Computed values

| Formula | Case | Method | Remark | Result |
|---|---|---|---|---|
| the gas-phase reaction Ir(hfac)(CO)2 + H2 → IrH(CO)2 + Hhfac | hfac: hexafluoroacetylacetonato | r2SCAN-D4//PBE0-D3(BJ) | not checked against measurements | 298 K reaction enthalpy 194.5 kJ/mol |
| gas-phase reaction CH3NCHC(CH2)OH → CH2CCHNCH2 + H2O | - | RPBE//PBE0-D3(BJ) | not checked against measurements | ΔH_r(T = 298 K) 122.0 kJ/mol |
| gas-phase protolysis Si(CH3)3(N(CH3)2) + HCl → SiCl(CH3)3 + HN(CH3)2 | - | ωB97M-V//ωB97X-D3(BJ) | - | ΔH_r(T = 298 K) -55.1 kJ/mol; reaction free energy ΔG at 100 °C and 1 bar -61.3 kJ/mol; reaction free energy ΔG at 200 °C and 1 bar -63.2 kJ/mol; reaction free energy ΔG at 300 °C and 1 bar -65.1 kJ/mol; reaction free energy ΔG at 400 °C and 1 bar -66.9 kJ/mol |
| gas-phase reaction GaF3 + NH3 → GaF2(NH2) + HF | - | ωB97M(2)//PBE0-D3(BJ) | not checked against measurements | 298 K reaction enthalpy 19.2 kJ/mol |
| gas-phase reaction GaCl2(NEt2) → GaCl2(NHEt) + C2H4 | - | ωB97M(2)//PBE0-D3(BJ) | not checked against measurements | 298 K reaction enthalpy 79.1 kJ/mol |
| gas-phase reaction GeCl3(OEt) → GeCl3(OH) + C2H4 | - | PBE0-D3(BJ) | not checked against measurements | 298 K reaction enthalpy 74.1 kJ/mol; ΔS of reaction at T = 298 K and p = 1 bar 166 J/(mol K) |
| gas-phase reaction Ni(Me-amd)2 + H2O → Ni(OH)(Me-amd) + HMe-amd | Me-amd: N,N'-dimethylacetamidinato | r2SCAN-D4//PBE0-D3(BJ) | not checked against measurements | 298 K reaction enthalpy 72.8 kJ/mol |
| gas-phase reaction CH3C(CH2)CCH → CH2C(CH2)CCH + H | - | r2SCAN+rVV10//PBE0-D3(BJ) | not checked against measurements | ΔH_r(T = 298 K) 348.5 kJ/mol |
| gas-phase reaction SbEt3 + HF → SbEt2F + C2H6 | - | ωB97M(2)//PBE0-D3(BJ) | not checked against measurements | 298 K reaction enthalpy -79.9 kJ/mol |
| gas-phase reaction SiH3(NMe2) + NH3 → SiH2(NH2)(NMe2) + H2 | - | ωB97M-V//PBE0-D3(BJ) | - | 298 K reaction enthalpy -54.4 kJ/mol; reaction free energy at 298 K and 1 bar -46 kJ/mol; reaction free energy at 500 K and 1 bar -41 kJ/mol; reaction free energy at 700 K and 1 bar -37 kJ/mol |
| gas-phase addition MoO2(acac)2 + H2 → MoH(O)(acac)2(OH) | acac: acetylacetonate | r2SCAN-D4//ωB97X-D3(BJ) | not checked against measurements | ΔH_r(T = 298 K) 87.2 kJ/mol |
| gas-phase reaction Si(OCH3)3(CH2CH2CH3) + SiH(NH2)3 → SiH(OCH3)2(CH2CH2CH3) + Si(NH2)3(OCH3) | second reactant: a molecular model of a hydride on nitride; surface modeled: silicon nitride | PW6B95-D3(BJ)//ωB97X-D3(BJ) | not checked against measurements | ΔH_r(T = 298 K) 3.0 kJ/mol |
| gas-phase reaction CH2C(NH2)NH2 → CH2CNH2 + NH2 | - | ωB97M(2)//PBE0-D3(BJ) | not checked against measurements | ΔH_r(T = 298 K) 432.2 kJ/mol |
| the gas-phase abstraction SiHCl3 + CF3 → SiCl3 + CHF3 | - | r2SCAN-D4//ωB97X-D3(BJ) | - | ΔH_r(T = 298 K) -55.6 kJ/mol |
| gas-phase ligand exchange Cu(acac)2 + AlCl3 → Cu(acac)Cl + Al(acac)Cl2 | acac: acetylacetonate | PBE0-D3(BJ)//ωB97X-D3(BJ) | not checked against measurements | ΔH_r(T = 298 K) -121.1 kJ/mol |
| gas-phase reaction HfCpCl3 + SiH3OSiOSiH3 → Hf(SiCl(OSiH3)2)CpCl2 | second reactant: a molecular model of a twofold Si, which is a silylene; surface modeled: silica | ωB97M-V//ωB97X-D3(BJ) | not checked against measurements | ΔH_r(T = 298 K) -57.2 kJ/mol; reaction free energy ΔG at 100 °C and 1 bar 14.5 kJ/mol; reaction free energy ΔG at 200 °C and 1 bar 35.5 kJ/mol; reaction free energy ΔG at 300 °C and 1 bar 56.7 kJ/mol; reaction free energy ΔG at 400 °C and 1 bar 78.0 kJ/mol |
| the gas-phase reaction CoCl2 + SiH4 → CoHCl + SiH3Cl | - | CCSD(T)//PBE0-D3(BJ) | not checked against measurements | 298 K reaction enthalpy 71.1 kJ/mol |
| gas-phase oxidative addition of SiH2Cl2 to [Rh(acac)(cod)] to give [RhH(SiHCl2)(acac)(cod)] | acac: acetylacetonate, cod: 1,5-cyclooctadiene | PBE0-D3(BJ)//ωB97X-D3(BJ) | the same calculation in ωB97M-V missed its lab check on transition metals' reaction enthalpies | ΔH_r(T = 298 K) -23.2 kJ/mol |
| gas-phase reaction Mo(OEt)4 → Mo(OH)(OEt)3 + C2H4 | - | r2SCAN-D4//PBE0-D3(BJ) | not checked against measurements; a ground state's spin is unsure | 298 K reaction enthalpy 69.8 kJ/mol |
| gas-phase ligand exchange Ni(CH2CHCH2)Cp + AlI3 → NiCpI + Al(CH2CHCH2)I2 | - | CCSD(T)//ωB97X-D3(BJ) | not checked against measurements; a large T1 diagnostic | ΔH_r(T = 298 K) 88.1 kJ/mol |
| the gas-phase oxidative addition Ru(CO)4 + HI → RuHI(CO)4 | - | ωB97M-V//ωB97X-D3(BJ) | this method missed its lab check on transition metals' reaction enthalpies | ΔH_r(T = 298 K) -191.3 kJ/mol; reaction free energy ΔG at 100 °C and 1 bar -133.7 kJ/mol; reaction free energy ΔG at 200 °C and 1 bar -117.9 kJ/mol; reaction free energy ΔG at 300 °C and 1 bar -102.2 kJ/mol; reaction free energy ΔG at 400 °C and 1 bar -86.5 kJ/mol |
| gas-phase reaction AsH2(NH2) → AsH + NH3 | - | PBE0-D3(BJ) | not checked against measurements | 298 K reaction enthalpy 112.7 kJ/mol; ΔS of reaction at T = 298 K and p = 1 bar 128 J/(mol K) |
| gas-phase ligand exchange MoH2Cp2 + SiH2I2 → MoHCp2I + SiH3I | - | PBE0-D3(BJ)//ωB97X-D3(BJ) | not checked against measurements | ΔH_r(T = 298 K) -9.5 kJ/mol |
| gas-phase reaction Si(CH3)3(N(CH3)2) → Si(CH3)3(NCH3) + CH3 | - | RPBE//PBE0-D3(BJ) | - | ΔH_r(T = 298 K) 296.9 kJ/mol |
| gas-phase abstraction pathway from MoOF4 + SiH3 to MoOF3 + SiH3F | - | r2SCAN-D4//ωB97X-D3(BJ) | the same calculation in ωB97M-V missed its lab check on transition metals' reaction enthalpies | ΔH_r(T = 298 K) -140.2 kJ/mol |
| gas-phase reaction WF6 + Si(O)(OSiH3)2 → W(OSiF(OSiH3)2)F5 | second reactant: a molecular model of a silanone, which is an Si=O; surface modeled: silica | ωB97M-V//ωB97X-D3(BJ) | not checked against measurements | ΔH_r(T = 298 K) -344.3 kJ/mol; reaction free energy ΔG at 100 °C and 1 bar -282.4 kJ/mol; reaction free energy ΔG at 200 °C and 1 bar -265.1 kJ/mol; reaction free energy ΔG at 300 °C and 1 bar -248.0 kJ/mol; reaction free energy ΔG at 400 °C and 1 bar -230.9 kJ/mol |
| gas-phase reaction CH2CHCHCCCH2 → CH2CHCCCCH2 + H | - | PBE0-D3(BJ) | - | ΔH_r(T = 298 K) 353.2 kJ/mol; molar reaction entropy at 298 K, 1 bar 125 J/(mol K) |
| gas-phase reaction InH3 + HF → InH2F + H2 | - | CCSD(T)//PBE0-D3(BJ) | not checked against measurements | 298 K reaction enthalpy -63.2 kJ/mol |
| gas-phase reaction Al(C2H5)2(dmap) → Al(CH3N(CH3)CHCH(CH3)O)(C2H5) + C2H6 | dmap: 1-dimethylamino-2-propoxide | optB88-vdW//PBE0-D3(BJ) | not checked against measurements | ΔH_r(T = 298 K) 148.5 kJ/mol |
| gas-phase reaction GaH2Et → GaH3 + C2H4 | - | ωB97M(2)//PBE0-D3(BJ) | not checked against measurements | 298 K reaction enthalpy 113.0 kJ/mol |
| the gas-phase reaction AlH2Me → AlH + CH4 | - | ωB97M-V//PBE0-D3(BJ) | not checked against measurements | 298 K reaction enthalpy 107.8 kJ/mol; reaction free energy at 298 K and 1 bar 75 kJ/mol; reaction free energy at 500 K and 1 bar 51 kJ/mol; reaction free energy at 700 K and 1 bar 29 kJ/mol |
| the gas-phase reaction Pt(MeCp)(CH3)3 → Pt(MeCp)(CH3)2 + CH3 | - | ωB97M-V//PBE0-D3(BJ) | not checked against measurements | ΔH_r(T = 298 K) 217.2 kJ/mol |